Computed values

formula & space group & method & volume [Å³ per atom] \\
\hline
Rh$_{3}$BSb & P6$_{3}$/mmc & r²SCAN & 14.1 \\
MnFeCo14 & Cmmm & r²SCAN & 11.2 \\